Simulation summary

CuZn2AlSe4 (No. 121); r²SCAN; net magnetization 0.00 Bohr magnetons per atom
LaNi2Sb2 (P4/nmm); r²SCAN; net magnetization 0.00 Bohr magnetons per atom
Ac6PtI10 (No. 2); r2SCAN+rVV10; net magnetization 0.00 Bohr magnetons per atom
CaHf2N2 (No. 156); r²SCAN; net magnetization 0.00 Bohr magnetons per atom
BaMn4FeGe3 (No. 123); r²SCAN (remark: the magnetic order is undecided); net magnetization 0.00 Bohr magnetons per atom
NaTa2N3 (P-3m1); r²SCAN; net magnetization 0.00 Bohr magnetons per atom
Fe13Ga3 (No. 38); r²SCAN; net magnetization 2.11 Bohr magnetons per atom
CuNbF8 (No. 65); r2SCAN+rVV10; net magnetization 0.20 Bohr magnetons per atom
MgIn2S4 (Fd-3m); r2SCAN+rVV10; net magnetization 0.00 Bohr magnetons per atom
Li2MgV4B10F2 (No. 166); r²SCAN; net magnetization 0.00 Bohr magnetons per atom
Zr8C7As2 (No. 164); r²SCAN; net magnetization 0.00 Bohr magnetons per atom
(H3O)NH4Ge2I6 (No. 146); r2SCAN+rVV10; net magnetization 0.00 Bohr magnetons per atom
MgBe3Te4 (No. 121); r²SCAN; net magnetization 0.00 Bohr magnetons per atom
In5Ta8N10 (No. 85); r²SCAN; net magnetization 0.00 Bohr magnetons per atom
Al4Ge3Sb4SiO24 (No. 25); r2SCAN+rVV10; net magnetization 0.00 Bohr magnetons per atom
Ca7Y5Os4O24 (No. 1); r²SCAN; net magnetization 0.00 Bohr magnetons per atom
Zr3Ge2N2 (R-3m); r²SCAN; net magnetization 0.00 Bohr magnetons per atom
NaCa3AlAs2Se2 (P2/m); r2SCAN+rVV10; net magnetization 0.00 Bohr magnetons per atom
GdV3O6 (P212121); r²SCAN; net magnetization 0.25 Bohr magnetons per atom
SnO (No. 130); HSE06+D3; net magnetization 0.00 Bohr magnetons per atom
MgZnGa2Al2Te2Se6 (No. 156); r2SCAN+rVV10; net magnetization 0.00 Bohr magnetons per atom
Ti2V10W3Ag5 (P4/mmm); GGA-PBEsol; net magnetization 0.00 Bohr magnetons per atom
Na2Si6O13 (No. 41); r²SCAN; net magnetization 0.00 Bohr magnetons per atom
ilmenite NaBiO3 (No. 148); HSE; net magnetization 0.00 Bohr magnetons per atom
CaHo4N4 (No. 10); r²SCAN (remark: 4f moments left out; the magnetic order is undecided); net magnetization 0.06 Bohr magnetons per atom
Mg3Mn2Ti5N10 (No. 11); r²SCAN; net magnetization 0.00 Bohr magnetons per atom
ZrCo2Be2 (No. 12); r²SCAN; net magnetization 0.00 Bohr magnetons per atom
Zr5TlB8Bi (No. 187); r2SCAN+rVV10; net magnetization 0.00 Bohr magnetons per atom
BaPtSe2 (No. 63); r2SCAN+rVV10; net magnetization 0.00 Bohr magnetons per atom
SrTa6O16 (Amm2); r²SCAN; net magnetization 0.00 Bohr magnetons per atom
CuAl3PN5 (No. 20); r²SCAN; net magnetization 0.00 Bohr magnetons per atom
HfV4O12 (R3c); HSE; net magnetization 0.00 Bohr magnetons per atom